First-principles data

PBEsol on HSE06 geometries predicts that the Si–Y complex (Si_Hf–Y_Hf) in ferroelectric orthorhombic hafnium oxide (charge 0, spin 1/2, about C1 symmetry, nucleus: O with 1 Si at 1.71 Å and 3 Hf at 2.28 to 2.72 Å, 2.53 Å from the atom with the most spin) (remark: a lower, rearranged state exists; the electron may be partly the host's own) has an isotropic part of the ¹⁷O hyperfine tensor of -4.86 MHz, an anisotropic ¹⁷O hyperfine coupling constant b (A∥ = a + 2b) of -6.51 MHz, a quadrupolar coupling constant χ of oxygen-17 of -4.03 MHz and a spin density integrated over the atom's Voronoi cell of 0.038 electrons.